First-principles data

orthorhombic Ag3Cu (Pmm2) was studied in LDA, where its density of states within about 0.2 eV of the Fermi energy equals 0.296 states/eV per atom, its mean magnitude of the group velocity on the Fermi surface equals 11.39 10⁵ m/s, its ħω_p (directional average) equals 8.806 eV and its direction-averaged resistivity scaling figure of merit (ρ0λ) equals 8.167 10⁻¹⁶ Ω m². Within TPSS, TaNbV (Imma) is found to have a density of states within about 0.4 eV of the Fermi energy of 1.085 states/eV per atom. Within r2SCAN+D4, rhombohedral CaAl2As2 (R-3m) is found to have a CBM effective mass of 0.34 m₀. Within PBEsol+D3(BJ), N (P42/mnm) (remark: doubtful: it includes the strain energy of another functional's geometry) is found to have a total energy with respect to the Immm structure of -10.11 meV/atom.